At the rev-vdW-DF2//r2SCAN+rVV10 level, the reaction O-H* + TiCp(NMe2)3 → O-Ti(C5H5)(NMe2)2* + HNMe2 (first ligand exchange) on (101)-oriented alpha-cristobalite SiO2 with a silanol number of 4.9 OH/nm2 (all single silanols) (1.63 nm² cell) (remark: not checked against measurements; includes a rearrangement after desorption) shows an energy change on desorption of the product molecule (adsorbed → gas) of -0.27 eV.
According to r2SCAN ΔSCF on r2SCAN+rVV10 geometries, a C atom (in C6H18HfN3; bonded to 3 H and N; C-N 1.45 Å) of the adsorbed product of the step Hf(NMe2)4 → Hf(NMe2)3* + NMe2* on pristine molybdenum (110) substrate (coverage 0.89 per nm²) (remark: not checked against measurements; the product may have lower forms; the hole is probably overscreened in this small cell; a charge-transfer final state, so the main line may lie higher) has a core-level C 1s binding-energy shift (relative to C bonded to 3 H and N in gaseous Hf(NMe2)4, a mean over 8 such atoms, after adding the adsorbate-free surface's work function) of -0.39 eV and a final-state (screening) part of the C 1s shift (relative to C bonded to 3 H and N in gaseous Hf(NMe2)4, a mean over 8 such atoms, after adding the adsorbate-free surface's work function) of -1.71 eV.
At the PBEsol at r2SCAN's lattice level, a nitrogen–silicon defect pair (N_O–Si_Hf) in HfO2 (hafnium dioxide) in No. 29 (charge +1, at a 3-fold site of O, C1 symmetry, local vibrational mode: the highest of 3, shared by the defect's N and Si) (remark: its lab check passed, but had no case like this) shows a harmonic frequency of 897 1/cm.
According to r2SCAN+rVV10, Al(NMe2)3 adsorbed on Si(111), with one H on each top Si atom (coverage 0.87 per nm², intact) has a smallest interatomic distance between non-bonded adsorbate N and surface H atoms of 2.68 Å.
According to r2SCAN with half a core hole, an O atom (neighbours Ga at 1.80 Å (which has 4 O), Ga at 1.87 Å (5 O), Ga at 2.12 Å (6 O)) in amorphous Ga-Zn mixed oxide with a molar Ga-to-Zn ratio of 5:1 (defect-free, quenched sample 7, 1 eV broadening, energy scale calibrated to ZnO's measured peak) (remark: such values missed their lab check; a learned potential made the glass) has an O K-edge absorption onset at a cross section of 0.25 Mb of 532.78 eV, an E_centroid (O K-edge XAS, 528–548 eV) of 539.26 eV, an E_peak (O K-edge XAS, peak 1 of 3) of 535.4 eV, a position of the 2nd of 3 oxygen K-edge absorption peaks of 540.7 eV and an E_peak (O K-edge absorption, peak 3 of 3) of 544.6 eV.
According to LAK on r2SCAN geometries, an In atom (bonded to 5 O at 2.09 to 2.15 Å) in amorphous In-Zn mixed oxide with a molar In-to-Zn ratio of 2:1 (defect-free, quenched sample 6) (remark: such values missed their lab check, which had only other elements; a learned potential made the glass) has a ¹¹⁵In NMR quadrupolar coupling parameter C_Q of 131 MHz.
At the DFT-LDA level, zinc blende Al0.67Sc0.33N co-doped with 8.33% Mg and 8.33% Si on the cation sites (stress-free, one quasi-random Al24Sc16Si4Mg4N48 cell) (remark: not checked against measurements) shows a ΔE relative to wurtzite of 88.4 meV per formula unit.
According to r2SCAN on HSE06 geometries, a gallium–fluorine defect pair (Ga_Si–F_i) in 4H-silicon carbide (4H polytype, charge -1, spin 1/2, on the hexagonal site of Si, about C1 symmetry, nucleus: Ga with 3 C at 1.93 to 2.00 Å and 1 F at 1.95 Å, part of the defect, 2.51 Å from the atom with the most spin) (remark: this charge is never the stable one) has a ⁶⁹Ga quadrupolar coupling constant CQ of 85.5 MHz and a Voronoi spin population of the atom of 0.041 electrons.
According to harmonic transition-state theory on rev-vdW-DF2, the reaction Ru(cymene)(tmm)* → Ru(cymene)* + tmm* on Ru(0001) precovered with 5.0 H per nm² (1.59 nm² cell, cymene: p-cymene, tmm: trimethylenemethane) (remark: this method missed its lab check on clean surfaces' barriers; the search may have missed a lower arrangement of the layer; any barrier to entering the layer is left out; DFT didn't follow the whole path; may be too fast, as any rise to the separated fragments isn't counted) has a log10 of the reactive uptake coefficient at 300 °C, excluding site blocking by the layer of 0.0.
At the r2SCAN ΔSCF on r2SCAN+rVV10 geometries level, a Cl atom (bonded to 3 La of the surface) of reacted SiMe3Cl (split into C3H9Si (on O) and Cl (on La)) on La2O3(0001) (hexagonal phase, clean surface) (coverage 0.83 per nm²) (remark: not checked against measurements; other products may be lower) shows an initial-state part of the Cl 2p3/2 shift (relative to Cl bonded to Si in gaseous SiMe3Cl) of -1.41 eV.
According to r²SCAN, an O atom (bonded to 1 In and 2 Ga; 3.83 Å from the defect) at interstitial H (charge +1; as a hydroxyl; nearest metals Ga at 2.3 Å, Ga at 2.5 Å, Ga at 2.6 Å, Ga at 3.0 Å and Ga at 3.2 Å) in amorphous In-Ga oxide (In:Ga = 1:5) (remark: such values missed their lab check; a learned potential made the glass) has a ¹⁷O quadrupolar coupling constant C_Q of 5.10 MHz and a quadrupole asymmetry parameter η of 0.69.
According to r²SCAN, an O atom (bonded to 4 Zn; 3.57 Å from the defect) at an O vacancy (charge +2; the missing O was bonded to 2 Ga and 1 Zn; nearest metals Ga at 1.9 Å, Zn at 2.2 Å, Zn at 3.3 Å, Zn at 3.5 Å and Zn at 3.5 Å) in amorphous Ga-Zn mixed oxide with a molar Ga-to-Zn ratio of 1:5 (remark: such values missed their lab check; a learned potential made the glass; includes a lasting rearrangement of the glass) has a ¹⁷O quadrupolar coupling constant C_Q of 5.04 MHz and a quadrupole asymmetry parameter η of 0.52.
According to r²SCAN, a freestanding [010]-oriented nanowire, 0.81 nm in diameter, of Ni2Si (dinickel silicide) in No. 62 (18 atoms per repeat, as Ni12Si6, 300 K, current along the wire) (remark: not checked against measurements; partly reconstructed from the ideal cut) has a ballistic conductance Gb of 4.45 G₀, a ballistic conductance normalised to cross-sectional area of 0.664 ×10¹⁵ S/m², a (G_bal/A)/(G_bal/A)_bulk of 1.02 and a conductivity normalised by its bulk value at the same constant τ of 0.913.
At the PBEsol on r2SCAN geometries level, Pd on Hf's site in HfC in Fm-3m (rich limits set by the pure elements or spontaneous vacancies, ignoring other compounds) (remark: not checked against measurements) shows a dissolution energy of Pd from bulk Pd (Hf-rich) of 4.64 eV and a dissolution energy of Pd from bulk Pd (C-rich) of 3.42 eV.
According to PBEsol on rescaled r2SCAN geometries, phosphorus in an interstitial position (P_i) in WSi2 (tungsten disilicide) in No. 139 (most stable site, P next to 4 Si and 3 W, host Si displaced off the lattice sites, P taken from PH3 with release of H2) (remark: not checked against measurements) has a solution energy without ZPE correction of 6.29 eV and an impurity solution energy after r2SCAN zero-point correction of 6.14 eV.
According to r2SCAN+rVV10//rev-vdW-DF2, an adlayer of atomic F on Al-terminated Ni2Al3(10-11) (1.21 nm² cell) (remark: not checked against measurements; the surface itself rearranges; at best metastable in rev-vdW-DF2; may be far too high, as forms that rebuild the surface were set aside) has an E_f per adsorbate at 16.5 nm⁻² (average, referenced to F2(g)) of -4.75 eV.